Formula; Symmetry; Theory; Energy above the convex hull [meV atom⁻¹]; Cohesive energy [eV per atom]; Calculated density [g/cc]; Formation energy with SOC [eV per atom]
S2O6I2F2; P212121; r2SCAN+rVV10; 0.0; 3.50; 3.56; -1.171